Simulation summary

Task: estimate the r2SCAN result for PuCo₃B₂ (P6/mmm) (remark: the magnetic order is undecided).
Answer: net magnetic moment μ 0.00 μ_B/atom

Q: What does r2SCAN give for KHClF (Ima2)?
A: The net magnetic moment μ is 0.00 μ_B/atom.

Q: What does r2SCAN give for Na3HTe (P63/mmc)?
A: The net magnetic moment μ is 0.00 μ_B/atom.

Q: What does r2SCAN give for BaPb2IF5 (P4/nmm)?
A: The net magnetic moment μ is 0.00 μ_B/atom.

Q: What does r2SCAN give for Cs₂Bi₂ZrO₆ (R-3)?
A: The net magnetic moment μ is 0.00 μ_B/atom.

Q: What does r2SCAN+rVV10 give for InTeCl (P2₁/c)?
A: The net magnetic moment μ is 0.00 μ_B/atom.

Q: What does rev-vdW-DF2 give for GeCl₂ (P4₁2₁2)?
A: The net magnetic moment μ is 0.00 μ_B/atom.

Task: estimate the r2SCAN+rVV10 result for HfN (P63/mmc).
Answer: net magnetic moment μ 0.00 μ_B/atom

Q: What does r2SCAN give for TmPS (Pnma) (remark: 4f moments left out)?
A: The net magnetic moment μ is 0.00 μ_B/atom.

Q: What does rev-vdW-DF2 give for ScAlSe₃ (R3m)?
A: The net magnetic moment μ is 0.00 μ_B/atom.

Task: estimate the r2SCAN+rVV10 result for Zr(SCN)2S (P1).
Answer: net magnetic moment μ 0.00 μ_B/atom

Task: estimate the r2SCAN result for Na₄AuPb (Fmmm).
Answer: net magnetic moment μ 0.00 μ_B/atom

Task: estimate the r2SCAN result for RbSb₃O₄Cl₂ (Amm2).
Answer: net magnetic moment μ 0.00 μ_B/atom

Task: estimate the r2SCAN result for Zr₈Ti₂Sb₇ (P-31m).
Answer: net magnetic moment μ 0.00 μ_B/atom

Q: What does r2SCAN give for CsCuTeO₃ (P2₁/m)?
A: The net magnetic moment μ is 0.00 μ_B/atom.

Task: estimate the r2SCAN+rVV10 result for YNiC₂ (Amm2).
Answer: net magnetic moment μ 0.00 μ_B/atom

Task: estimate the r2SCAN result for Li8SnO6 (R-3).
Answer: net magnetic moment μ 0.00 μ_B/atom

Task: estimate the r2SCAN result for Rb₂SbF₅ (Cmcm).
Answer: net magnetic moment μ 0.00 μ_B/atom

Q: What does r2SCAN give for Sc2B2O5F2 (Cmmm)?
A: The net magnetic moment μ is 0.00 μ_B/atom.

Q: What does r2SCAN give for Y₄Pt₃ (I-43d)?
A: The net magnetic moment μ is 0.00 μ_B/atom.

Task: estimate the r2SCAN result for Li₂Be₃Si (P6₃/mmc).
Answer: net magnetic moment μ 0.00 μ_B/atom

Task: estimate the r2SCAN result for MgScTe2 (P-3m1).
Answer: net magnetic moment μ 0.00 μ_B/atom

Q: What does r2SCAN give for BiP3O9 (P21/c)?
A: The net magnetic moment μ is 0.00 μ_B/atom.

Task: estimate the r2SCAN+rVV10 result for La₆InGa (P4/mmm) (remark: the magnetic order is undecided).
Answer: net magnetic moment μ 0.11 μ_B/atom